compound	space group	system	method	theoretical electronic band gap [eV]
trigonal AlB3N4	P3m1	+2% biaxial strain in the (11-20) plane	GGA-PBEsol	3.20